DFT results

thortveitite (Sc2Si2O7) (C2/m, no. 12)
functional: HSE06
calculated electronic band gap: 6.39 eV

BaW2TeO9 (P2_1, no. 4)
functional: GW (G0W0@HSE06)
calculated electronic band gap: 5.59 eV

Ca2NBr (R-3m, no. 166)
functional: HSE06
calculated electronic band gap: 3.52 eV

alpha-iodic acid (HIO3)
functional: r²SCAN
calculated electronic band gap: 3.72 eV

CON6 (Pnma, no. 62)
functional: HSE06
calculated electronic band gap: 4.94 eV

SbSiSe (C2/m)
functional: HSE06
calculated electronic band gap: 1.10 eV

ZnV3O7 (Pnma)
functional: r2SCAN+U
calculated electronic band gap: 1.79 eV

Ba3MoN4 (Pbca, no. 61)
functional: B3LYP
calculated electronic band gap: 3.16 eV

Mg2TeSe (P-4m2)
functional: r²SCAN
calculated electronic band gap: 2.55 eV

SnGe3Te4 (Pm-3m)
functional: r2SCAN+rVV10
calculated electronic band gap: 0.00 eV

CuNi3O6 (Cmmm, no. 65)
functional: r²SCAN
calculated electronic band gap: 0.00 eV

Ba2CoGe2O7 (C2/c, no. 15)
functional: r2SCAN+U
calculated electronic band gap: 2.87 eV